{"compound": "Cu Σ5(210) GB + C_i (site 1) + C_i (site 2)", "method": "r²SCAN (VASP, on a learned potential's structure, cutoff ev: 450, mesh ang: 32)", "segregation energy normalized by the number of defects [eV]": -1.32, "specific grain-boundary energy [J/m²]": -1.96}